First-principles data

- OH-terminated amorphous InGaZnO₄ (6.9 OH nm⁻²), surface Ga atom (bonded to 4 O; 4.7 Å below the adsorbate-free surface's top heavy atom) beside the adsorbed product of the step O-H* + O-AlMeCl* → (O)2AlCl* + CH4 (earlier: AlMe2Cl monomer binds at O-H and loses Me as CH4), coverage 0.86 per nm²: r2SCAN ΔSCF on r2SCAN+rVV10 geometries (remark: its lab check passed, but had no case like this; one small patch, and a learned potential made the glass; the surface is metastable, as it has a lower form; its calibration, in a metal, may not carry over; the product may have lower forms) Ga 2p3/2 core-level binding energy (CLBE, from the surface's pre-adsorption vacuum level, aligned to one measured peak) 1121.51 eV
- clean GaAs(110) slab, surface Ga atom (bonded to 3 As, and to O of the adsorbate; 0.5 Å below the adsorbate-free surface's top heavy atom; one of 2 alike) beside intact adsorbed O2, coverage 0.74 per nm²: HSE06 ΔSCF on r2SCAN+rVV10 geometries (remark: its lab check passed, but had no case like this; its calibration, in a metal, may not carry over; a bond of the surface opens) Ga 2p3/2 core-level binding energy (CLBE, from the surface's pre-adsorption vacuum level, aligned to one measured peak) 1122.12 eV
- SiO₂(101) (α-cristobalite, single SiOH: 4.9 nm⁻²), Ga atom (in CH5GaN; bonded to N and C, and to 2 O of the surface) of the adsorbed product of the step O-GaMe2* + NH3 → O-GaMe(NH2)* + CH4 (earlier: GaMe3 binds at O-H and loses Me as CH4), coverage 0.61 per nm²: HSE06 ΔSCF on r2SCAN+rVV10 geometries (remark: its lab check passed, but had no case like this; its calibration, in a metal, may not carry over; the product may have lower forms) Ga 2p3/2 core-level binding energy (CLBE, from the surface's pre-adsorption vacuum level, aligned to one measured peak) 1123.74 eV
- clean GaN(101̄0) slab, surface Ga atom (bonded to 3 N, and to Cl of the adsorbate; 0.2 Å below the adsorbate-free surface's top heavy atom) beside intact adsorbed Cl2, coverage 1.01 per nm²: HSE06 ΔSCF on r2SCAN+rVV10 geometries (remark: its lab check passed, but had no case like this; its calibration, in a metal, may not carry over; at best metastable, as a reacted form is lower) Ga 2p3/2 core-level binding energy (CLBE, from the surface's pre-adsorption vacuum level, aligned to one measured peak) 1122.27 eV
- bare (010) β-Ga₂O₃, surface Ga atom (bonded to 3 O, and to Cl of the adsorbate; 0.2 Å below the adsorbate-free surface's top heavy atom; one of 2 alike) beside reacted AlCl3 (split into AlCl2 (on Ga and O) and Cl (on Ga)), coverage 0.73 per nm²: r2SCAN ΔSCF on r2SCAN+rVV10 geometries (remark: its lab check passed, but had no case like this; the surface is metastable, as it has a lower form; its calibration, in a metal, may not carry over; other products may be lower) Ga 2p3/2 core-level binding energy (CLBE, from the surface's pre-adsorption vacuum level, aligned to one measured peak) 1123.25 eV